Calculated properties

formula & case & method & remark & result \\
\hline
stack of Al2O3 on In0.5Ga0.5As(110) & interface 2, the lower (110) face of In0.5Ga0.5As against Al2O3 & HISS & one small model of the interface; the alloy is an ordered stand-in; the same calculation in HSE06 missed its lab check & valence band offset (VBM of In0.5Ga0.5As less that of amorphous Al2O3) 3.82 eV; conduction band offset (CBM of amorphous Al2O3 less that of In0.5Ga0.5As) 1.85 eV \\
a stack of nitrided SiO2 on 4H-SiC(11-20) & interface 1 & HSE & one small model of the interface; this method missed its lab check & valence band offset (VBM of 4H-SiC less that of amorphous SiO2) 2.53 eV; conduction band offset (CBM of amorphous SiO2 less that of 4H-SiC) 1.80 eV \\
coherently strained Al0.25Ga0.75N on GaN(0001) & GaN–Al0.25Ga0.75N interface 1, at the gallium face (0001) of GaN & TASK & the alloy is an ordered stand-in; the same calculation in HSE06 missed its lab check & valence band offset (VBM of GaN less that of Al0.25Ga0.75N) 0.22 eV \\
stack of Al2O3 on 4H-SiC(0001) & interface 1, the Si face, (0001), of 4H-SiC against Al2O3 & TASK & one small model of the interface; the same calculation in HSE06 missed its lab check & valence band offset (VBM of 4H-SiC less that of amorphous Al2O3) 1.39 eV; conduction band offset (CBM of amorphous Al2O3 less that of 4H-SiC) 1.78 eV \\
monolayer PtS2 on a polar monolayer of α-In2Se3-type Ga2S3 & 1×1 on 1×1 cells, the polar layer strained to fit, the polar layer's dipole away from PtS2, which lies on its sixfold side & rev-vdW-DF2 with spin-orbit coupling & not checked against measurements & valence band offset (PtS2's edge minus the polar layer's) 0.695 eV; valence band edge of PtS2 relative to the vacuum below the polar layer -4.711 eV; conduction band offset (PtS2's edge minus the polar layer's) 0.484 eV; conduction band edge of PtS2 relative to the vacuum below the polar layer -3.196 eV \\
stack of amorphous HfO2 on amorphous SiO2 (model 2) & interface (2) & HISS & one small model of the interface; the same calculation in HSE06 missed its lab check & valence band offset (VBM of amorphous HfO2 less that of amorphous SiO2) 0.58 eV; conduction band offset (CBM of amorphous SiO2 less that of amorphous HfO2) 1.61 eV \\
GeO2/Ge(001) stack & interface (1) & HSE & one small model of the interface; this method missed its lab check & valence band offset (VBM of Ge less that of amorphous GeO2) 3.55 eV; conduction band offset (CBM of amorphous GeO2 less that of Ge) 0.97 eV \\
stack of pseudomorphic Si on Si0.75Ge0.25(001) & interface (1) & r²SCAN & the same calculation in HSE06 missed its lab check & valence band offset (VBM of Si0.75Ge0.25 less that of Si) 0.14 eV \\
stack of HfO2 on Ga-terminated GaAs(001) & interface 2, the lower cation-terminated (001) face of GaAs against HfO2 & HSE & one small model of the interface; this method missed its lab check & valence band offset (VBM of GaAs less that of amorphous HfO2) 2.20 eV; conduction band offset (CBM of amorphous HfO2 less that of GaAs) 2.11 eV \\
single-layer HfS2 stacked on polar single-layer Ga2S3 with the α-In2Se3 structure & 1×1 HfS2 overlayer on the sixfold side of a 1×1 polar layer strained to match it, polarization directed away from the overlayer & rev-vdW-DF2 with spin-orbit coupling & not checked against measurements & valence band offset (HfS2's edge minus the polar layer's) 0.473 eV; valence band edge of HfS2 relative to the vacuum below the polar layer -5.077 eV; conduction band offset (HfS2's edge minus the polar layer's) -0.166 eV; conduction band edge of HfS2 relative to the vacuum below the polar layer -4.027 eV \\
monolayer GaSe-type AlS on a polar monolayer of CuInP2S6 & √3×√3 on 1×1 cells, rotated by 30°, the polar layer strained to fit, the polar layer's dipole away from GaSe-type AlS, which lies on its side without the Cu & optB86b-vdW & not checked against measurements & valence band offset (GaSe-type AlS's edge minus the polar layer's) 0.109 eV; valence band edge of GaSe-type AlS relative to the vacuum below the polar layer -5.919 eV; conduction band offset (GaSe-type AlS's edge minus the polar layer's) 0.653 eV; conduction band edge of GaSe-type AlS relative to the vacuum below the polar layer -3.838 eV \\
stack of amorphous SiO2 on β-Ga2O3(-201) & interface (1) & HSE & one small model of the interface; this method missed its lab check & valence band offset (VBM of β-Ga2O3 less that of amorphous SiO2) 0.86 eV; conduction band offset (CBM of amorphous SiO2 less that of β-Ga2O3) 2.42 eV \\
stack of HfO2 on In-terminated InAs(001) & interface 1, the upper cation-terminated (001) face of InAs against HfO2 & TASK & one small model of the interface; the same calculation in HSE06 missed its lab check & valence band offset (VBM of InAs less that of amorphous HfO2) 2.01 eV; conduction band offset (CBM of amorphous HfO2 less that of InAs) 2.73 eV \\
stack of HfO2/SiO2 on Si0.5Ge0.5(001) strained to Si & interface 1, the upper (001) face of Si0.5Ge0.5 against SiO2 & HISS & one small model of the interface; the alloy is an ordered stand-in; the same calculation in HSE06 missed its lab check & valence band offset (VBM of Si0.5Ge0.5 less that of amorphous SiO2) 5.02 eV; conduction band offset (CBM of amorphous SiO2 less that of Si0.5Ge0.5) 2.54 eV \\
HfO2/SiO2/Si(110) stack & interface 1, the upper (110) face of Si against SiO2 & HSE & one small model of the interface; this method missed its lab check & valence band offset (VBM of Si less that of amorphous SiO2) 3.54 eV; conduction band offset (CBM of amorphous SiO2 less that of Si) 2.81 eV \\
a stack of HfO2/SiO2 on Si0.75Ge0.25(001) strained to Si & interface 1, the upper (001) face of Si0.75Ge0.25 against SiO2 & r²SCAN & one small model of the interface; the alloy is an ordered stand-in; the same calculation in HSE06 missed its lab check & valence band offset (VBM of Si0.75Ge0.25 less that of amorphous SiO2) 3.60 eV; conduction band offset (CBM of amorphous SiO2 less that of Si0.75Ge0.25) 2.19 eV \\